First-principles data

Cd4MgSTe4 (#1) was studied in optPBE-vdW, where its theoretical energy band gap equals 0.8 eV. Within LDA, In substituting for Ir in Sc2IrAg (P4/mmm) (1 in 8) (remark: doubtful: it includes the strain energy of another functional's geometry) is found to have an energy of substitution of 1.0 eV. Within HISS, BaFe2H6 (#191) is found to have a largest atomic spin magnetic moment of 2.683 Bohr magnetons. Within LDA, the point defect B_{N} in Y4CNSe2 (#10) (1 in 4) is found to have a density of states N(E) averaged over approximately EF ± 0.4 eV of 0.201 states/eV per atom. the (001) Nb3WMo8 surface (#71) (14.2 Å film) was studied in PBEsol, where its E_vac − EF equals 4.2 eV. Pd substituting for In (3-fold site) in In3Se4 (R-3m) (1 in 12) was studied in r2SCAN, where its density of states N(E) averaged over approximately EF ± 0.4 eV equals 0.204 states/eV per atom. Within optB86b-vdW, the point defect V_{Pd}^{0} (site 5 of 5) in WPd12In3 (#123) (32-atom cell, from the pure elements) (remark: doubtful: it includes the strain energy of another functional's geometry) is found to have an E_f of 1.3 eV. the (100) Li2RuSnO6 surface (#34) (9.8 Å film) was studied in vdW-DF (remark: doubtful: the smearing may have much effect on the result), where its largest atomic spin magnetic moment equals 1.686 Bohr magnetons. Within SOGGA, the (110) TiNbVIr surface (#216) (8.7 Å film) is found to have an E_vac − EF of 4.4 eV. Mg3ZnO4 (#6) was studied in rigid-ion Morse (force field), where its atomic volume equals 12 Å³ per atom. the (010) Ga4NP2As surface (#8) (7.4 Å film) was studied in PBEsol, where its EA equals 4.0 eV. Ti3Nb3Rh4Cu4Al2 (#42) was studied in PBEsol, where its density of states N(E) averaged over approximately EF ± 0.4 eV equals 0.766 states/eV per atom and its energy of mixing ΔE_mix (reference states: Ti3Rh2Cu2Al and Nb3Rh2Cu2Al, both in space group Pmm2) equals -3.094 meV/atom.